Computed values

- Ba₂Cu₄Zn₅ (No. 12), (001)-oriented surface, 6.2 Å thick: BLYP (remark: doubtful: it includes the strain energy of another functional's geometry) surface formation energy 0.68 J/m2
- TaMo₃ (No. 71): optPBE-vdW DOS within ~0.4 eV of EF 0.532 states/eV per atom
- ZrGa₂ (No. 65), (010)-oriented surface, 12.8 Å thick: PET-OMat-S (machine-learned potential) surface formation energy 1.18 J/m2
- Mg₂SiO₄ (No. 36), niobium-on-magnesium substitution (Nb_Mg) (4-fold site), 1/12 substitution: RS-DDH theoretical max. energy gap near EF 4.417 eV, theoretical energy of the lowest unoccupied state relative to the highest occupied state 2.689 eV, net μ_spin per cell 1 μ_B, largest local spin magnetic moment μ_spin 0.605 μ_B [experiment: undoped Mg2SiO4 (forsterite, Pnma): band gap 8.8 eV (298 K, approximate value)]
- LaScNi2Si2, (11-20) film, about 8 Å thick (on the ordered crystal's own axes), with Lu for the outermost La: hybrid DFT (HSE06) work function 4.36 eV
- ScBi₃Se₆ (No. 11), (010)-oriented surface, 8.0 Å thick: hybrid DFT (HSE06) (remark: doubtful: it includes the strain energy of another functional's geometry) surface formation energy 0.25 J/m2
- CdSiP₂ (No. 122), germanium-on-cadmium substitution (Ge_Cd), 1/10 substitution: r²SCAN+rVV10 theoretical max. energy gap near EF 0.811 eV, theoretical energy of the lowest unoccupied state relative to the highest occupied state 0.154 eV [experiment: undoped CdSiP2 (chalcopyrite, I-42d): band gap 2.2 eV (0 K)]
- ZrCu₂Sn (No. 194): DFT (r2SCAN) length of lattice vector a 4.294 angstrom, lattice constant c 8.438 angstrom
- NbIr8 (I4/mmm), (110) surface, 11.6 Å film: hybrid DFT (HSE06) work function 5.23 eV
- Bi₂Se₂Te (No. 71), (010)-oriented surface, 8.7 Å thick: optB88-vdW CBM depth below vacuum 5.13 eV
- TaIr7 (Fm-3m), neutral Ta-on-Ir antisite (next to 10 Ir and 2 Ta), 32-atom cell, Ir-rich: DFT (PBEsol) (remark: doubtful) formation energy E_f 1.61 eV
- Al₄SnSiTe₂ (No. 82): DFT (PBEsol) bulk modulus 51 GPa
- Cd2SnPbP4 (I-4): PET-MAD-S 1.6 (machine-learned potential) heat of formation -0.08 eV atom⁻¹
- Hf₃Fe₂In (No. 123): DFT (PBEsol) DOS within ~0.4 eV of EF 0.680 states/eV per atom
- BaPt₄Pd₈ (No. 12), neutral argon interstitial (Arᵢ), 26-atom simulation cell: DFT (r2SCAN) maximum change in position of a host atom 0.469 angstrom
- MnPt₂Al (No. 123): DFT (LDA) (remark: not the ground state) magnetic moment per atom 1.02 μB/atom
- PbCd₅S₂Se₄ (No. 8), neutral selenium vacancy (V_Se) (site 2 of 4), 36-atom cell, μi = μi(pure element): SevenNet-0+D3(BJ) (machine-learned potential) formation energy E_f 2.83 eV
- CsRbLa₂O₄ (No. 187), (11-20)-oriented surface, 5.6 Å thick: DFT (r2SCAN) CBM depth below vacuum 0.75 eV
- Ti2CoNiSi2 (Pmc21): optB88-vdW (remark: doubtful: the average over energy may be far from the value at the Fermi level itself, and can even change the other way) DOS within ~0.4 eV of EF 0.732 states/eV per atom
- Y₂RhSi₃ (No. 194), hafnium-on-yttrium substitution (Hf_Y) (next to 12 Si), 1/8 substitution: r²SCAN+D3(BJ)-ATM DOS within ~0.4 eV of EF 0.274 states/eV per atom
- Hf₃RhCo₂Al₃ (No. 189): DFT (PBEsol) stiffness matrix element C33 192.2 GPa, stiffness matrix element C44 98.32 GPa, polycrystalline Poisson's ratio ν (Hill average) 0.325, longitudinal wave speed cL in a polycrystal 5.019 km/s, shear sound speed (polycrystalline) 2.555 km/s, elastic Debye temperature θD 341.6 K
- Ca2CdAsSb (Cmc21): DFT (PBEsol) cell volume per atom 27.0 Å3/atom
- Rb₂SrZn₂SeS₃ (No. 8): HLE16 electron effective mass 0.45 mₑ
- Hf5CuZn4 (P4/mmm), neutral Hf vacancy (site 1 of 3), 40-atom cell: BEEF-vdW DOS within ~0.4 eV of EF 0.823 states/eV per atom